When AgCu2Al [P3m1] is calculated with PET-MAD-S 1.6 (machine-learned potential), the lowest ω_opt(Γ) (< 0 if imaginary) is 42.33 cm^-1.
We ran revPBE+D3(BJ) on SnSiO4 [P2] (at 3 GPa) and found that its electron effective mass m* is 0.40 m0.